crystal & symmetry & functional & result \\
\hline
Cs$_{2}$Pt$_{3}$S$_{4}$ & Fmmm & r2SCAN+rVV10 & average on-site force constant of Cs 28 N/m; average on-site force constant of Pt 216 N/m; average on-site force constant of S 156 N/m \\
sodium aurate & Cmcm & r²SCAN & average on-site force constant of Na 43 N/m; average on-site force constant of Au 483 N/m; average on-site force constant of O 210 N/m \\
AgAlF$_{6}$Zn & P$\bar{3}$1c & r²SCAN & average on-site force constant of Ag 52 N/m; average on-site force constant of Zn 186 N/m; average on-site force constant of Al 384 N/m; average on-site force constant of F 137 N/m \\
AgBr$_{5}$CaK$_{2}$ & Cmc2$_{1}$ & r2SCAN+rVV10 & average on-site force constant of K 27 N/m; average on-site force constant of Ag 48 N/m; average on-site force constant of Ca 78 N/m; average on-site force constant of Br 49 N/m \\
Ag$_{2}$Al$_{2}$Bi$_{2}$Cl$_{8}$S$_{3}$ & P$\bar{6}$2c & r2SCAN+rVV10 & average on-site force constant of Ag 56 N/m; average on-site force constant of Bi 125 N/m; average on-site force constant of Al 257 N/m; average on-site force constant of S 140 N/m; average on-site force constant of Cl 86 N/m \\
O$_{6}$Sc$_{2}$TiV & R3 & r2SCAN+U & average on-site force constant of Sc 239 N/m; average on-site force constant of Ti 333 N/m; average on-site force constant of V 231 N/m; average on-site force constant of O 193 N/m \\
MgB2O4 & Pbcn & r²SCAN & average on-site force constant of Mg 159 N/m; average on-site force constant of B 653 N/m; average on-site force constant of O 417 N/m \\
CoMgO$_{4}$Sn & Imma & r2SCAN+U & average on-site force constant of Mg 173 N/m; average on-site force constant of Co 187 N/m; average on-site force constant of Sn 443 N/m; average on-site force constant of O 206 N/m \\
AgAlS$_{4}$Si & I$\bar{4}$ & r²SCAN & average on-site force constant of Ag 49 N/m; average on-site force constant of Al 201 N/m; average on-site force constant of Si 302 N/m; average on-site force constant of S 167 N/m \\
Al$_{2}$GaInO$_{6}$ & C2/c & r²SCAN & average on-site force constant of In 220 N/m; average on-site force constant of Ga 372 N/m; average on-site force constant of Al 402 N/m; average on-site force constant of O 269 N/m \\
Ag$_{2}$F$_{6}$Hf & P$\bar{6}$2m & r²SCAN & average on-site force constant of Ag 57 N/m; average on-site force constant of Hf 408 N/m; average on-site force constant of F 121 N/m \\
La$_{4}$LiNiO$_{8}$ & Cmmm & r2SCAN+U & average on-site force constant of Li 84 N/m; average on-site force constant of La 186 N/m; average on-site force constant of Ni 481 N/m; average on-site force constant of O 146 N/m \\
wurtz-stannite AgCd$_{2}$GaSe$_{4}$ & - & r2SCAN+rVV10 & average on-site force constant of Ag 49 N/m; average on-site force constant of Cd 89 N/m; average on-site force constant of Ga 156 N/m; average on-site force constant of Se 127 N/m \\
AuCrTe$_{4}$ & P2/m & r2SCAN+rVV10 & average on-site force constant of Au 143 N/m; average on-site force constant of Cr 138 N/m; average on-site force constant of Te 103 N/m \\
calcium orthotellurate & R$\bar{3}$ & r²SCAN & average on-site force constant of Ca 136 N/m; average on-site force constant of Te 772 N/m; average on-site force constant of O 206 N/m \\
BaO$_{6}$PdTe & P312 & r²SCAN & average on-site force constant of Ba 86 N/m; average on-site force constant of Pd 610 N/m; average on-site force constant of Te 683 N/m; average on-site force constant of O 227 N/m \\
palladium diarsenide & C2/c & r²SCAN & average on-site force constant of Pd 168 N/m; average on-site force constant of As 191 N/m \\
Ba3Se2S & Immm & r2SCAN+rVV10 & average on-site force constant of Ba 70 N/m; average on-site force constant of Se 62 N/m; average on-site force constant of S 55 N/m \\
CrO$_{6}$TaTi & P4$_{2}$nm & r2SCAN+U & average on-site force constant of Cr 333 N/m; average on-site force constant of Ti 297 N/m; average on-site force constant of Ta 430 N/m; average on-site force constant of O 230 N/m \\
barium peroxide & Pnma & r²SCAN & average on-site force constant of Ba 106 N/m; average on-site force constant of O 175 N/m \\
BLaN$_{2}$ & P$\bar{1}$ & r²SCAN & average on-site force constant of La 178 N/m; average on-site force constant of B 494 N/m; average on-site force constant of N 327 N/m \\
AgGaSe$_{4}$Sn & I$\bar{4}$ & r2SCAN+rVV10 & average on-site force constant of Ag 52 N/m; average on-site force constant of Ga 151 N/m; average on-site force constant of Sn 192 N/m; average on-site force constant of Se 122 N/m \\
AgGaMgTe$_{3}$ & Cm & r2SCAN+rVV10 & average on-site force constant of Ag 53 N/m; average on-site force constant of Mg 83 N/m; average on-site force constant of Ga 119 N/m; average on-site force constant of Te 110 N/m \\
tin(II) chloride fluoride & Pnma & r2SCAN+rVV10 & average on-site force constant of Sn 105 N/m; average on-site force constant of Cl 53 N/m; average on-site force constant of F 72 N/m \\
Cr$_{2}$Se$_{4}$Zn & Fd$\bar{3}$m & r²SCAN & average on-site force constant of Zn 90 N/m; average on-site force constant of Cr 175 N/m; average on-site force constant of Se 139 N/m \\
Ca$_{2}$GeMnO$_{6}$ & P2$_{1}$/c & r2SCAN+U & average on-site force constant of Ca 139 N/m; average on-site force constant of Mn 416 N/m; average on-site force constant of Ge 362 N/m; average on-site force constant of O 204 N/m \\
C$_{8}$H$_{10}$K$_{2}$N$_{2}$Zn & C2/c & r2SCAN+rVV10 & average on-site force constant of K 41 N/m; average on-site force constant of Zn 178 N/m; average on-site force constant of C 675 N/m; average on-site force constant of N 761 N/m; average on-site force constant of H 249 N/m \\
3C-silicon carbide & F$\bar{4}$3m & r²SCAN & average on-site force constant of Si 421 N/m; average on-site force constant of C 406 N/m \\
Y$_{3}$Sc$_{2}$Al$_{3}$O$_{12}$ garnet & - & r²SCAN & average on-site force constant of Y 213 N/m; average on-site force constant of Sc 291 N/m; average on-site force constant of Al 432 N/m; average on-site force constant of O 229 N/m \\
bromine nitrate & P2$_{1}$2$_{1}$2$_{1}$ & r2SCAN+rVV10 & average on-site force constant of N 882 N/m; average on-site force constant of Br 119 N/m; average on-site force constant of O 378 N/m \\
RbMoBr6 & C2/c & r2SCAN+U+rVV10 & average on-site force constant of Rb 32 N/m; average on-site force constant of Mo 201 N/m; average on-site force constant of Br 68 N/m \\
CoGeY & Pnma & r²SCAN & average on-site force constant of Y 126 N/m; average on-site force constant of Co 99 N/m; average on-site force constant of Ge 137 N/m \\